| compound | case | theory | remark | result |
|---|---|---|---|---|
| amorphous InGaZnO4 generated with a cooling rate of 3 K/ps | O atom (bonded to 1 In, 1 Ga and 2 Zn at 1.98 to 2.22 Å), defect-free, melt-quenched sample 7 | LAK on r2SCAN geometries | such values missed their lab check; a learned potential made the glass | NQCC C_Q for ¹⁷O 2.25 MHz |
| (101) surface of α-cristobalite SiO2 with a single-silanol density of 4.9 nm⁻² | C atom (in C3H10NOSi; bonded to 3 H and N; one of 2 alike) of the adsorbed product of the step O-SiMe2(NMe2)* + H2O → O-SiMe(NMe2)(OH)* + CH4 (earlier: SiMe2(NMe2)2 binds at O-H and loses NMe2 as HNMe2), areal coverage of 0.61 per square nanometer | r2SCAN on r2SCAN+rVV10 geometries | the product may have lower forms | Bader charge on C in the ground state 0.33 e; Q_Bader of C (final state, incl. core-hole charge) -0.75 e; screening electrons gained by the adsorbate with the core hole (Bader count, which overstates charge transfer) 0.07; initial-state C 1s CLS range over like atoms (max − min) 0.22 eV |